Computed values

A substitutional gold impurity at the aluminum site (Au_Al) in wurtzite AlN in P63mc, #186 (1 out of 36) was studied in PET-OMat-S (machine-learned potential), where its substitution energy equals 7.83 eV. A substitutional indium impurity at the gallium site (In_Ga) (4-fold site) in ordered CaIr2Ga1.5Al0.5 in P-4m2, #115 (1 out of 12) was studied in MACE-MPA-0 (machine-learned potential), where its substitution energy equals 0.87 eV. A Rb substitutional on K in TaHfK2O6 in Fm-3m, cubic (1 of 8 replaced) was studied in r2SCAN+D3(BJ)-ATM, where its substitution energy equals 0.35 eV. Within optB86b-vdW, a substitutional boron impurity at the nitrogen site (B_N) (next to 6 Ta) in Ta2NbCN2 in P3m1, #156 (1 out of 8) (remark: doubtful: it includes the strain energy of another functional's geometry) is found to have a substitution energy of 3.62 eV.